DFT results

ScInN2 (space group Cmmm) | PET-OMat-S (machine-learned potential) (remark: without LO-TO splitting) | highest phonon wavenumber at q = 0 (without LO–TO splitting): 557 cm-1
cubic AgK2SbCl6 | HSEsol | calculated bandgap: 2.0 eV
Ag3AsSe3 (space group R3c), +2.25% biaxial strain in the (0001) plane | GGA-PBEsol | εzz (z normal to the (0001) plane): -3.345 %
LaRuSi (space group P4/nmm), -4.5% biaxial strain in the (001) plane, other dimensions held | GGA-PBEsol | minimum optical phonon frequency ω_min at the Γ point (imaginary modes negative): 103.3 cm-1
MgPbS2 (space group P4/mmm) | GGA-PBEsol | volume: 22 Å3/atom
ordered Na2S0.5Se0.5 (space group P4/mmm, #123), (001) plane strained biaxially by +1% | LDA | volume: 24 Å3/atom
AlTi2LaO6 (space group Cm, #8), in the unit cell of LaTi2SbO6 | r²SCAN | DOS within ~0.2 eV of EF: 0.214 states/eV per atom
ordered Na0.5Li0.5TaO3 (space group R3, #146) | GGA-PBEsol | formation energy from the elements: -2.7 eV/atom